First-principles data

Task: estimate the rev-vdW-DF2 result for the reaction W((CH3)3CN)2(N(CH3)2)2* → W((CH3)3CN)(N(CH3)2)2* + (CH3)3CN* on Si-terminated tetragonal WSi2(112).
Answer: magnitude of the imaginary frequency at the transition state in the rigid-slab approximation 127 cm-1, net atomic Bader charges summed over the adsorbate in the transition state -1.21 e and ΔZPE‡ (forward) -0.03 eV

Q: What does RPBE give for diffusion of the Si vacancy along the coincidence interface of Si-terminated CoSi2(111) with N-terminated wurtzite AlN(000-1) (9:13 heterointerface supercell, azimuthal angle 13.9°, misfit strain of 0.7% and 0.7% accommodated in AlN) (remark: the same calculation in r2SCAN missed its lab check; an idealized interface)?
A: The defect segregation energy, E_seg, from the CoSi₂ bulk to the boundary (negative for attraction) is -1.79 eV.

Q: What does r2SCAN+rVV10 give for BF₃ on a fluorinated rutile SnO₂(110) slab with 4.7 terminal and 4.7 bridging F per square nanometre (intact molecule, surface coverage 0.78 nm^-2)?
A: The shortest nonbonded distance from B of the adsorbed species to F of the substrate surface is 2.24 Å and the maximum change in B–F bond length upon adsorption is 0.013 Å.

Task: estimate the HSE06 on r2SCAN+rVV10 geometries result for polar orthorhombic (Pca21) Hf0.5Zr0.5O2 with Er on 6.25% of the cation sites and compensating vacancies on 1.56% of the O sites ((111) film at -2% biaxial strain, one quasi-random Hf15Zr15Er2O63 cell, uniform polarization reversal with the polar and spacer layers swapping roles) (remark: not checked against measurements).
Answer: polarisation switching barrier 39.8 meV per formula unit

Task: estimate the r2SCAN+rVV10 result for the reaction Fe(CO)5 → Fe(CO)4* + CO (neutral ligand's displacement) on α-phase Al₂O₃(0001) surface after hydroxylation, with an areal density of bridging OH of 15.3 nm⁻² (in-plane supercell area 1.37 nm²) (remark: not checked against measurements).
Answer: adsorption energy prior to reaction, negative for binding -0.58 eV, reaction energy ΔE, separated reactants → separated products 0.68 eV, reaction energy to the adsorbed product state, referenced to the separated reactants, before desorption 0.44 eV and desorption energy of the gas-phase product 0.24 eV

Task: estimate the r2SCAN on HSE06 geometries result for La_{Hf}-P_{Si} in hafnon (HfSiO₄) (charge -1, spin 1/2, about C1 symmetry, nucleus: Hf with 8 O at 2.11 to 2.27 Å, 3.68 Å from the atom with the most spin) (remark: this charge is never the stable one).
Answer: Voronoi atomic spin population ρ 0.009 electrons

Task: estimate the r2SCAN+rVV10 result for the reaction Si-O + H2S → Si-SH + H-O of one molecule with one Si-O bond in amorphous Si2N2O (at one 1.64 Å bond picked as typical, with the attacked Si bonded to 1 O and 3 N, and the leaving O to 2 Si at an angle of 133° to the bond) (remark: a learned potential made the glass).
Answer: theoretical band gap at Γ of the host cell before the molecule is added 3.21 eV and theoretical band gap Eg of the simulation cell (Γ point, pre-reactive complex) 3.35 eV

Task: estimate the r2SCAN+rVV10 result for one Sc atom on free-standing graphene with a divacancy whose 4 rim atoms are replaced by N and O in turn (remark: this method missed its lab check).
Answer: E_ads at the most favorable site, referenced to the isolated atom, positive for binding 5.42 eV, saddle-point energy for passing through, measured from the free-atom limit -4.71 eV, energy at the most stable site relative to bulk Sc -1.22 eV, transition-state energy for passing through the sheet, relative to bulk Sc -0.52 eV, ΔE_min (ref. adatom on pristine sheet) -3.86 eV and transition-state energy for passing through the sheet, relative to an adatom on the pristine sheet -3.16 eV

Task: estimate the PBEsol result for magnesium- and titanium-codoped wurtzite AlN, with 16.7% and 16.7% of cation sites occupied, respectively (Al₃₂Mg₈Ti₈N₄₈ SQS (one configuration), (0001) film strained biaxially by 0%, homogeneous +P to -P or reverse switching through the layered hexagonal structure) (remark: the same calculation in r2SCAN+rVV10 missed its lab check; real films switch at far lower fields).
Answer: forward intrinsic coercive field (maximum-slope estimate from the switching path) 21.9 MV/cm and intrinsic Ec from the steepest slope of the path (backward) 21.4 MV/cm

Q: What does HSE06 on r2SCAN geometries give for an O atom (neighbours Ga at 2.07 Å (which has 6 O), In at 2.11 Å (6 O), In at 2.14 Å (6 O), In at 2.42 Å (7 O); 3.67 Å from the defect) at an O vacancy (charge +2; the missing O was bonded to 2 In and 2 Ga; nearest metals In at 1.8 Å, Ga at 2.1 Å, In at 2.2 Å, Ga at 2.6 Å and Ga at 3.4 Å) in a-InGaO (In:Ga = 2:1) (remark: such values missed their lab check; a learned potential made the glass; includes a lasting rearrangement of the glass)?
A: The C_Q(¹⁷O) is -2.00 MHz and the asymmetry ηQ of the quadrupole coupling tensor is 0.79.

Q: What does r2SCAN give for a Ga atom (bonded to 4 O; 3.69 Å from the defect) at an O vacancy with two H 3.9 and 4.1 Å away (charge 0; as two H on metals; the missing O was bonded to 3 Ga; the metals nearest to the vacant site are Ga at 2.1 Å, Ga at 2.1 Å, Ga at 2.8 Å, Ga at 2.9 Å and Ga at 2.9 Å) in a-InGaO (In:Ga = 1:5) (remark: not checked against measurements; a learned potential made the glass; includes a lasting rearrangement of the glass; with the core hole its sign may differ)?
A: The initial-state contribution to the Ga 1s binding energy shift from the average over Ga atoms in the defect-free film is -0.11 eV and the initial-state ΔBE(Ga 1s) vs. the same atom without the defect is 0.30 eV.

Task: estimate the r2SCAN with HSE06 band edges result for Cr_{B} in Al₇BN₈ (Cm, no. 8) (chemically ordered alloy) (remark: the carriers may be the host's own; a charge may not be stable; this method missed its lab check).
Answer: lowest stable charge state -2 e

Q: What does HSE06-D3(BJ)//r2SCAN+rVV10 give for the reaction O-Hf(C5H5)(NMe2)2* + H2O → O-Hf(C5H5)(NMe2)(OH)* + HNMe2 (co-reactant's ligand exchange; following O-H* + HfCp(NMe2)3 → O-Hf(C5H5)(NMe2)2* + HNMe2; the grafted Hf is bonded to two O of the surface) on amorphous InGaZnO₄ with 6.9×10¹⁴ OH/cm² (in-plane supercell area 1.16 nm²) (remark: not checked against measurements; one patch of a glass that a learned potential made)?
A: The adsorption energy prior to reaction, negative for binding is -0.92 eV, the reaction energy ΔE, separated reactants → separated products is 0.49 eV, the best-site reaction energy including product desorption, from separated reactants to separated products (best of the sites found) is -0.49 eV, the reaction energy to the adsorbed product state, referenced to the separated reactants, before desorption is -1.22 eV and the desorption energy of the gas-phase product is 1.71 eV.

Q: What does r2SCAN + one-dimensional multiphonon theory with HSE06 coupling give for Pt_{Zr} in monoclinic ZrO₂ (P2₁/c, no. 14) (overall spin moment 1 μB when the defect charge is -1, 0 μB when it is -2, metastable arrangement when it is -2) (remark: one charge is never the lowest (negative U); the host also self-traps holes; from an extrapolated curve; other routes probably dominate; such values missed their lab check badly, and real capture can be far faster)?
A: The σp (direct multiphonon, 300 K, q = -2) is 1.8e-22 cm².

Task: estimate the ωB97M-V//r2SCAN+rVV10 result for the ligand transfer F* + BCl3 → Cl* + BFCl2, which hands Cl to a top Sc atom (originally bonded to 5 F; already with 1 Cl in place of as many F) on ScF₃(100) at its fivefold site (1.62 nm² slab cell) (remark: not checked against measurements).
Answer: pre-reaction adsorption energy, negative for a bound state -1.44 eV and overall reaction energy for the lowest-energy surface structure found, separated reactants to separated products -0.32 eV

Q: What does DD-RSH-CAM give for Gd_{Mg} in ordered Mg₀.₅Zn₀.₅Se (P-4m2, no. 115) (chemically ordered alloy)?
A: The Gd–Se nearest-neighbour bond length for charge +1 is 2.73 Å, the Gd off-site displacement, q = +1 is 0.02 Å, the Gd–Se nearest-neighbour bond length for charge -1 is 2.74 Å and the Gd off-site displacement, q = -1 is 0.34 Å.

Task: estimate the transition-state theory on PBEsol with r2SCAN+rVV10's prefactor result for a single Mg adatom at a close-packed step of Cu(100) (remark: the same calculation in r2SCAN+rVV10 missed its lab check on barriers; the prefactor is assumed, and may be tenfold off).
Answer: per-path rate constant for interlayer exchange down the step at 25 °C 43 s⁻¹, per-path rate constant for interlayer exchange down the step at 100 °C 6900 s⁻¹, per-path rate constant for interlayer exchange down the step at 250 °C 2.3e+06 s⁻¹ and per-path rate constant for interlayer exchange down the step at 400 °C 5.7e+07 s⁻¹

Q: What does HISS give for a Ge vacancy with added 2 H near the interface of pseudomorphic Si0.5Ge0.5 on Si(001) (at a depth of 3.5 Å in the Si₀.₅Ge₀.₅ from interface 1) (remark: one site in one model; not checked against measurements)?
A: The energy released on binding 2 free H atoms at constant charge -1 is 6.17 eV, the energy released on binding 2 free H atoms at constant charge -2 is 5.85 eV, the binding energy relative to 2 atomic H (positive if bound), Fermi level at the center of the Si₀.₅Ge₀.₅ bandgap is 6.28 eV and the Eb relative to 2 isolated H atoms (Eb > 0 if bound), EF at the conduction band minimum of Si₀.₅Ge₀.₅ is 5.87 eV.

Task: estimate the RPBE//r2SCAN+rVV10 result for the etch step (*Ge)GeF3 + HF(g) → *GeH + GeF4(g) (HF breaking the last Ge-Ge back bond; once the site has reacted with 2 HF) on H/Ge(111) at a coverage of one H on every top-layer Ge atom (A_cell = 1.25 nm²) (remark: r2SCAN+rVV10 missed its lab check on barriers; a barrierless path may exist; may include the relief of strain in an etched pit; other bonds change too).
Answer: E(TS) − E(adsorbed products) 1.12 eV

Task: estimate the PBEsol ΔSCF on r2SCAN geometries result for Y on La's site next to interstitial O in hexagonal La2O3 (P-3m1) (charge +2, on the O site with 4 La at 2.37 to 2.45 Å, atom: Y with 6 O at 2.20 to 2.33 Å, part of the defect) (remark: such values missed their lab check, which had only other elements).
Answer: Y 3d BE shift referenced to the yttrium-on-lanthanum defect with charge 0 -0.07 eV

Q: What does HSE06 on r2SCAN geometries give for an O atom (bonded to 4 Zn; 2.87 Å from the defect) at interstitial H (charge -1; as H on metal; nearest metals Zn at 1.6 Å, Zn at 1.7 Å, Zn at 2.7 Å, Zn at 2.9 Å and Zn at 3.0 Å) in amorphous Ga-Zn oxide (Ga:Zn = 1:5) (remark: such values missed their lab check; a learned potential made the glass; usually not the lowest form at this charge; includes a lasting rearrangement of the glass)?
A: The C_Q(¹⁷O) is -2.07 MHz.

Q: What does LAK on r2SCAN geometries give for an O atom (bonded to 3 In and 1 Zn; 3.91 Å from the defect) at an O vacancy holding one H (charge +1; as H on metal; the missing O was bonded to 4 In; nearest metals In at 2.0 Å, In at 2.4 Å, In at 2.4 Å, In at 2.9 Å and In at 3.4 Å) in amorphous In-Zn oxide (In:Zn = 5:1) (remark: such values missed their lab check; a learned potential made the glass)?
A: The C_Q(¹⁷O) is 2.21 MHz.

Q: What does PBEsol give for the open step along [11-2] on the (111) surface of CoSi2 (fluorite structure, unreconstructed, terrace ending in a whole Si-Co-Si layer, one layer high, from the vicinal (597) surface with terraces 13.2 Å wide, second lowest-energy edge termination in PBEsol at midway chemical potentials, whose least coordinated atom is Si with 5 neighbours, stoichiometric) (remark: the same calculation in r2SCAN+rVV10 missed its lab check)?
A: The E_step per period along the step is 1821 meV and the step energy per unit length is 279.8 meV/Å.

Task: estimate the r2SCAN+rVV10 result for lone rhenium atom on a free-standing one-layer 1T-TiS₂ membrane with two S vacancies, one in each face and as near each other as possible (at its adsorption site) (remark: this method missed its lab check).
Answer: distance from the sheet's mid-plane 1.54 Å

Q: What does PBEsol ΔSCF on r2SCAN+rVV10 geometries give for a C atom (bonded to 3 H and Ga, and to Al of the surface; C-Ga 2.00 Å, C-surface Al 2.13 Å) of intact adsorbed GaMe3 on F-covered AlN(0001) (3 F per 4 topmost Al) (at a coverage of 1.00/nm²) (remark: not checked against measurements; the slab has an unscreened polarization field; at best metastable, as a reacted form is lower; a bond of the surface opens)?
A: The C 1s core-level shift (CLS) referenced to C with 3 H and one Ga as bonded neighbors in the free TMGa molecule is 0.63 eV.

Q: What does LAK on r2SCAN geometries give for V-doped 3C-SiC (F-43m) with 6.25% of the Si sites substituted (3.0×10²¹ cm⁻³) (neutral dopants in a periodic supercell, lattice constants fixed at the undoped r2SCAN values, -42m site symmetry, without SOC) (remark: not checked against measurements; another form is close in energy, and other methods may prefer it)?
A: The host-core-aligned shift of the valence band maximum (VBM) with doping is -0.227 eV, the spectral weight retained by the valence band edge is 88 %, the atom-projected weight of V at the valence band edge EV is 4.7 %, the VBM exchange splitting ΔEex (minority − majority) is 0.013 eV, the change in CBM energy due to doping, with the host atom cores as reference is -0.046 eV and the conduction-band-edge spectral weight after doping is 81 %.

Task: estimate the PBEsol result for the band of the free N-H stretch of hydrogen-bonded NH2 bonded to Hf and Si (the higher in wavenumber of 2 such; one mode per cell) at the reacting site after the step N-HfCl(NH2)2* + NH3 → N-Hf(NH2)3* + HCl (earlier: HfCl4 binds at N-H and loses Cl as HCl, then NH3 replaces the grafted group's Cl with NH2, releasing HCl (twice)) on β-Si₃N₄(0001) (NH₂: 6.0 nm⁻², NH: 6.0 nm⁻²) (1.5 nm² per periodic cell) (remark: not checked against measurements; the product may have lower forms; rough, from few k-points).
Answer: sum of the two in-plane components of the infrared intensity per cell 25 km/mol

Task: estimate the HSE06 result for interstitial O in amorphous In-Ga-Zn oxide (In:Ga:Zn = 2:1:2) (at a site where it rests at charge 0 as a peroxide ion, with O bonded to Ga at 1.97 Å, In at 2.24 Å, and O bonded to Zn at 1.98 Å, Zn at 2.00 Å, Zn at 2.43 Å) (remark: a learned potential made the glass; not checked against measurements, and a related check on crystals missed; the RPA puts such levels lower in energy; one site in one model; a lower form exists; includes a lasting rearrangement of the glass).
Answer: E_CBM - E(0/-2) 0.82 eV

Q: What does r2SCAN+rVV10 give for a surface Ti atom (bonded to 5 O, and to C of the adsorbate; 0.7 Å below the adsorbate-free surface's top heavy atom; one of 2 alike) beside intact adsorbed MgCp2 on bare anatase TiO2(101) (coverage 0.86 per nm²) (remark: partly dissociated, with a bond stretched by over 18%)?
A: The shortest Ti-O bond distance is 1.84 Å, the Ti-O bond length (max) is 2.08 Å and the titanium–carbon bond distance to the adsorbate is 2.49 Å.

Task: estimate the r2SCAN result for an O atom (neighbours Zn at 2.05 Å (which has 4 O), In at 2.09 Å (5 O), In at 2.22 Å (6 O), In at 2.22 Å (6 O); 3.5 Å from the defect) at an O vacancy holding one H (charge -1; as H on metal; the missing O was bonded to 2 In and 1 Zn; nearest metals In at 1.4 Å, In at 2.0 Å, Zn at 3.1 Å, Zn at 3.2 Å and In at 3.7 Å) in a-InZnO (In:Zn = 2:1) (remark: such values missed their lab check; a learned potential made the glass; metals trap two of the electrons, and in HSE06 such forms are almost never as stable as charge +1; includes a lasting rearrangement of the glass).
Answer: C_Q(¹⁷O) -2.33 MHz and asymmetry ηQ of the quadrupole coupling tensor 0.69

Q: What does PBEsol give for the band of the antisymmetric Si-Cl stretch of Cl bonded to Si (2 modes per cell) at the reacting site after the step SiHCl3(g) → SiCl3* + H* (at the two atoms of one dimer (bare Ge and bare Ge)) on bare Si(001)-2×1 (2.4 nm² per periodic cell) (remark: not checked against measurements; the product may have lower forms)?
A: The IR band intensity per simulation cell (electric field along the surface normal) is 26 km/mol.

Task: estimate the HSE06 result for substitutional Zn on an Hf site near the amorphous HfO₂/amorphous InGa₃Zn₂O₈ interface (z = 1.7 Å into a-HfO₂ (z = 0 at interface 1), bonding neighbors: 6 O) (remark: one site in one model; a metastable level; involves a charge at which the stack's own anions bond to each other; not converged with the cell's size; this method missed its lab check; includes rebonding).
Answer: ΔQ = (Σ mi ΔR_i²)^½ between charge states 0 and -1 6.6 amu^½ Å